DFT results

## PdAu3 (space group I4/mmm)
LDA (VWN) results
density of states N(E) averaged over approximately EF ± 0.2 eV: 0.327 states/eV per atom
⟨vF⟩: 9.163 10⁵ m/s

## orthorhombic yttrium manganite(100) slab, 11.2 Å thick
GGA-PBEsol results
mean nearest-neighbour (NN) spacing: 1.973 Å
film thickness (nucleus to nucleus): 10.09 Å
smallest interatomic separation: 1.846 Å

## rhombohedral antimony, substitutional Ge impurity, substituted fraction x = 1/32
DFT-LDA results
remark: doubtful
density of states N(E) averaged over approximately EF ± 0.4 eV: 0.182 states/eV per atom

## TiVI6 (space group P-31m), neutral C interstitial, 24-atom cell, from the pure elements
PBE+D3(BJ) results
formation energy E_f: 3.02 eV

## Al4GeO8 (space group C2/m)
SevenNet-l3i5 (machine-learned potential) results
enthalpy of formation: -2.70 eV atom⁻¹

## TiMoSe4 (space group Pmma), free-standing 2D crystal, 1-layer slab
DFT-LDA results
work function φ: 5.79 eV

## scandium phosphide (ScP) (space group P63/mmc), (11-20) slab, 9.2 Å thick
GGA-PBEsol results
density of states N(E) averaged over approximately EF ± 0.2 eV: 0.288 states/eV per atom

## β-gallium(II) sulfide (space group P63/mmc), free-standing 2D crystal, 1-layer slab
DFT-LDA results
ionization energy: 6.49 eV
expt.: GaS (P63/mmc): ionisation energy = 6.5 eV

## ordered Zr0.5Ti0.5AlSb (space group F222), neutral Zr-site vacancy, vs. pure elements, 36 atoms/cell
MACE-MPA-0 (machine-learned potential) results
formation energy E_f: 2.47 eV

## MoTe4Br (space group P-1), Cl substituting for Te (site 3 of 4), 1 in 16
vdW-DF2 results
remark: doubtful
total spin magnetic moment of the cell: 1 μB

## potassium hexabromoosmate (K2OsBr6) (space group Fm-3m)
GGA-PBEsol results
DOS spin polarization near EF: -61.99 %
maximum local spin moment: 1.287 μB

## HfCoNiSi2 (space group C2/m)
WC results
remark: doubtful: it includes the strain energy of another functional's geometry
enthalpy of formation: -0.79 eV atom⁻¹